We ran r2SCAN+rVV10 on the etch step (*O)3SiH + H2O(g) → (*O)3Si(OH) + H2(g) (H2O replacing H) on α-cristobalite SiO2(101) surface with 4.9 single silanols/nm² (A_cell = 1.63 nm²) and found that its calculated electronic gap of the starting thin slab model, counting surface states is 6.71 eV, its calculated band gap of the thin slab at the transition state, including surface states is 6.18 eV and its calculated post-step slab gap (thin slab, incl. surface states, free of gaseous products) is 6.71 eV.
We ran r2SCAN on a Zn atom (bonded to 4 O; 3.28 Å from the defect) at an O vacancy holding one H (charge -1; as H on metal; the missing O was bonded to 4 Zn; nearest metals Zn at 1.8 Å, Zn at 1.9 Å, Zn at 2.1 Å, Zn at 2.7 Å and Zn at 3.1 Å) in amorphous indium zinc oxide with an atomic In:Zn ratio of 1:5 (remark: not checked against measurements; a learned potential made the glass; it may ionize in a larger cell; metals trap two of the electrons, and in HSE06 such forms are almost never as stable as charge +1; without the cell's charged background, about 0.2 eV higher per unit of positive charge; with the core hole its sign may differ) and found that its Zn 1s BE shift (initial state only) vs. mean Zn BE of the defect-free film is -0.16 eV and its initial-state contribution to the Zn 1s binding energy shift, referenced to the same atom with no defect present is 0.08 eV.
We ran HSE06-D3//r2SCAN+rVV10 on RuCpEt(CO)2 adsorbed on hydroxylated monoclinic HfO2(-111), with 2.3 terminal OH and 2.3 bridging OH per nm² (non-dissociative adsorption, θ = 0.76 nm⁻²) (remark: not checked against measurements) and found that its adsorption energy E_ads (negative = exothermic) is -1.30 eV.
When interstitial Pt in ZrO2 (Pca21) is calculated with r2SCAN with HSE06 band edges (remark: a lower state may be missing; such peaks were too low in GaN), the PL peak position for radiative electron capture by the +1 charge state is 1.42 eV.
We ran rev-vdW-DF2 on ethylcyclopentadienyl adsorbates on ruthenium (10-11) (slab cell with a surface area of 1.59 nm²) and found that its work function of the adsorbate-covered surface at 2.5 per nm² is 3.65 eV, its Δq_Bader per adsorbate (mean, negative for electron gain) at 2.5 nm⁻² is -0.55 e, its work function of the adsorbate-covered surface at 3.2 per nm² is 3.45 eV, its Δq_Bader per adsorbate (mean, negative for electron gain) at 3.2 nm⁻² is -0.62 e, its work function of the adsorbate-covered surface at 3.8 per nm² is 3.42 eV and its Δq_Bader per adsorbate (mean, negative for electron gain) at 3.8 nm⁻² is -0.59 e.
We ran B3LYP-D4/C-PCM on the fourth transition state in the aqueous cleavage of the Si-N bond of SiF3-NHSiH3 (a cluster model of silicon nitride) by water (helped by ethylenediamine) (3 further explicit waters, etchant at 1 mol/L, associative path; at this point: H transfer) and found that its distance between the central Si and the leaving N is 1.976 Å and its magnitude of the imaginary frequency ν‡ is 570 cm-1.
We ran harmonic transition-state theory on RPBE//rev-vdW-DF2 on the reaction Si3H8* → SiH3SiH2SiH2* + H* on Ni/Si-terminated NiSi(111) (remark: the reactant is unbound in this method, so this means little) and found that its decadic logarithm of the forward rate coefficient in s⁻¹ at 200 °C is 11.1, its decadic logarithm of the forward rate coefficient in s⁻¹ at 300 °C is 11.2 and its decadic logarithm of the forward rate coefficient in s⁻¹ at 400 °C is 11.3.
We ran PBE0-D3(BJ)//ωB97X-D3(BJ) on the reaction RhClBr(g) + e⁻ → RhCl(g) + Br⁻(g) (remark: not checked against measurements) and found that its 0 K thermochemical threshold energy is -0.54 eV.
When the reaction Si-O + H2O → Si-OH + H-O of one molecule with one Si-O bond in amorphous CaMgSi2O6 (mean over 3 typical bonds) is calculated with PBE0-D3(BJ) on r2SCAN+rVV10 geometries (remark: the same calculation in r2SCAN+rVV10 missed its lab check on reaction energies; a learned potential made the glass; the search is unsure in glasses with a metal; at some sites the attacked bond doesn't fully break; at some sites it includes a lasting rearrangement of the glass), the reaction energy relative to the gas-phase molecule and the pristine glass (negative = exothermic) is 0.20 eV.
When the product adduct in the gas-phase ligand-exchange reaction of Ta(CH3O)5 with AlH3 to give TaH(CH3O)4 and AlH2(CH3O) (in the singlet electronic state) is calculated with ωB97M-V//ωB97X-D3(BJ) (remark: not checked against measurements), the ΔH(298 K) relative to separated reactants is -194.3 kJ/mol.
We ran B2GP-PLYP-D3(BJ)//ωB97X-D3(BJ) on the gas-phase dissociation SnF4(OMe2) → SnF3(OMe2) + F (remark: not checked against measurements) and found that its bond strength (BDE, 0 K) is 4.73 eV.
When wurtzite AlN with Ga on 4.17% of the cation sites and Y on 4.17% of the cation sites (stress-free, one quasi-random Al44Ga2Y2N48 cell) is calculated with PBEsol (remark: not checked against measurements), the cell parameter a is 3.145 Å and the lattice parameter c is 5.019 Å.